Calculated properties

Within r2SCAN meta-GGA, Cs6Ni3Sb2P4 (space group Cmcm) is found to have a formation energy of -0.5 eV per atom.
LiMg₅B₁₂ (space group #191) was studied in r2SCAN meta-GGA, where its formation energy equals -0.2 eV per atom.
V₄Mo (space group #166) was studied in r2SCAN meta-GGA, where its formation energy equals -0.1 eV per atom.
Within HSE06 hybrid DFT, BaCo(SO₄)₂ (space group #148) is found to have a formation energy of -1.9 eV per atom.
Hf2TiPt3Zn3 (space group Cmcm) was studied in r2SCAN meta-GGA, where its formation energy equals -0.9 eV per atom.
Within r2SCAN meta-GGA, LiMgSi₃As₅ (space group #33) is found to have a formation energy of -0.3 eV per atom.
Within r2SCAN meta-GGA, FeCo₂Ni (space group #225) is found to have a formation energy of 0.0 eV per atom.
Within vdW-DF3-opt2, Sn₂GeAs₂ (space group #166) is found to have a formation energy of 0.0 eV per atom.